Calculated properties

compound	symmetry	theory	result
TiV4W	F-43m	DFT (r2SCAN)	net magnetic moment 0.00 μB/atom
As2Te2Se	R-3m	r2SCAN+rVV10	elongation of the equilibrium shape 1; flatness of the equilibrium shape 1.73; share of the equilibrium shape on its main form of face 39 %; mean surface energy of the equilibrium shape 0.26 J/m²; formation energy of a 5 nm particle 0.011 eV per atom; sphericity of the equilibrium shape 0.88